r²SCAN+rVV10 run on Ga₂O₃ (bulk) [C2/m], etch reaction 1/2 Ga2O3(s) + 3 HCl(g) + THF(g) → GaCl3(THF)(g) + 1.5 H2O(g) finished: overall reaction energy per removed atom = -1.24 eV
r²SCAN+rVV10 run on α-AlF₃(011̄2) with a single AlF₃ ad-unit, reaction Al* + 3 F* + 2 NH3(g) → AlF(NH2)2(g) + 2 HF(g) at the added Al atom (originally bonded to 5 F), 1.92 nm² slab cell (remark: this method missed its lab check on which materials etch) finished: overall reaction energy per removed atom = 5.40 eV
r²SCAN+rVV10 run on SnO₂(110) (rutile, fluorinated, F coverage 9.3 nm⁻²), reaction Sn* + 4 F* + 3 SiI4(g) → Sn vacancy + SnFI3(g) + 3 SiFI3(g) at a top Sn atom (originally bonded to 5 O and 1 F), 1.29 nm² slab cell (remark: this method missed its lab check on which materials etch; sensitive to the slab's thickness) finished: overall reaction energy per removed atom = 2.27 eV
RPBE//r²SCAN+rVV10 run on fluorinated m-ZrO₂(1̄11), F areal density 18.0 × 10¹⁴ cm⁻², reaction Zr* + 4 F* + Ga(NMe2)3(g) → Zr vacancy + ZrF3(NMe2)(g) + GaF(NMe2)2(g) at a top Zr atom (originally bonded to 6 F; already out on the surface, 6.4 Å from its lattice site), after surface restructuring, in a cell of 1.33 nm² (remark: r2SCAN+rVV10 missed its lab check on which materials etch; the surface has many rebuilt forms, and lower ones may exist; the surface is metastable, as it has a lower form) finished: overall reaction energy per removed atom = 1.19 eV
r²SCAN+rVV10 run on (101̄4) facet of MgCl₂, reaction Mg* + 2 Cl* + dmpe(g) → Mg vacancy + MgCl2(dmpe)(g) (dmpe = 1,2-bis(dimethylphosphino)ethane) at a top Mg atom (originally bonded to 5 Cl), 1.56 nm² slab cell (remark: not checked against measurements) finished: overall reaction energy per removed atom = 1.50 eV
RPBE//r²SCAN+rVV10 run on amorphous HfOF₂ (a-HfOF₂), reaction Hf* + 4 F* + 2 Sn(acac)2(g) → Hf vacancy + HfF2(acac)2(g) + 2 SnF(acac)(g) at a top Hf atom (originally bonded to 6 F), 1.39 nm² slab cell (remark: r2SCAN+rVV10 missed its lab check on which materials etch; one site of one small amorphous model) finished: overall reaction energy per removed atom = -0.19 eV
RPBE//r²SCAN+rVV10 run on GaF₃ (bulk) [R-3c], etch reaction GaF3(s) + HBr(g) → GaF2Br(g) + HF(g) (remark: only r2SCAN+rVV10 has a lab check's verdict) finished: overall reaction energy per removed atom = 0.59 eV
HSE06-D3(BJ)//r²SCAN+rVV10 run on (110) facet of NiF₂, reaction Ni* + 2 F* + TMEDA(g) → Ni vacancy + NiF2(TMEDA)(g) (TMEDA = tetramethylethylenediamine) at a top Ni atom (originally bonded to 5 F), 1.20 nm² slab cell (remark: not checked against measurements; another spin state is close in energy) finished: overall reaction energy per removed atom = 3.00 eV
HSE06-D3(BJ)//r²SCAN+rVV10 run on ZrF₄(1̄11) in the β phase, reaction Zr* + 4 F* + 2 HI(g) → Zr vacancy + ZrF2I2(g) + 2 HF(g) at a top Zr atom (originally bonded to 6 F), 1.80 nm² slab cell (remark: r2SCAN+rVV10 missed its lab check on which materials etch) finished: overall reaction energy per removed atom = 2.86 eV
ωB97M-V//r²SCAN+rVV10 run on bulk PbF2 [Fm-3m], etch reaction PbF2(s) + 2 HI(g) → PbI2(g) + 2 HF(g) (remark: only r2SCAN+rVV10 has a lab check's verdict) finished: overall reaction energy per removed atom = 1.17 eV
ωB97M-V//r²SCAN+rVV10 run on HfF₄(100) with one added HfF₄ unit, reaction Hf* + 4 F* + 2 H(Me2amd)(g) → HfF2(Me2amd)2(g) + 2 HF(g) (Me2amd = N,N'-dimethylacetamidinate) at the added Hf atom (originally bonded to 6 F), 1.52 nm² slab cell (remark: r2SCAN+rVV10 missed its lab check on which materials etch) finished: overall reaction energy per removed atom = 2.69 eV
r²SCAN+rVV10 run on NiO (bulk) [Fm-3m], etch reaction NiO(s) + 2 Htfac(g) → Ni(tfac)2(g) + H2O(g) (tfac = trifluoroacetylacetonate) (remark: another spin state is close in energy) finished: overall reaction energy per removed atom = 0.33 eV
ωB97M-V//r²SCAN+rVV10 run on (1̄11) facet of HfF₄, reaction Hf* + 4 F* + C2H6(g) → Hf vacancy + HfF3(C2H5)(g) + HF(g) at a top Hf atom (originally bonded to 6 F), 1.78 nm² slab cell (remark: r2SCAN+rVV10 missed its lab check on which materials etch) finished: overall reaction energy per removed atom = 5.25 eV
RPBE//r²SCAN+rVV10 run on MnCl₂ (bulk) [R-3m], etch reaction MnCl2(s) + H(Me2amd)(g) → MnCl(Me2amd)(g) + HCl(g) (Me2amd = N,N'-dimethylacetamidinate) (remark: only r2SCAN+rVV10 has a lab check's verdict) finished: overall reaction energy per removed atom = 1.36 eV
ωB97M-V//r²SCAN+rVV10 run on SnF₄ (bulk) [I4/mmm], etch reaction SnF4(s) + Hacnac(g) → SnF3(acnac)(g) + HF(g) (acnac = 4-iminopent-2-en-2-olate) (remark: only r2SCAN+rVV10 has a lab check's verdict) finished: overall reaction energy per removed atom = 1.26 eV
HSE06-D3(BJ)//r²SCAN+rVV10 run on fluorinated (111) surface of cubic bixbyite In₂O₃, 3.4 F atoms/nm², reaction In* + 3 F* + 2 N2H4(g) → In vacancy + InF3(N2H4)2(g) at a top In atom (originally bonded to 3 O and 3 F), 1.78 nm² slab cell (remark: not checked against measurements) finished: overall reaction energy per removed atom = 3.43 eV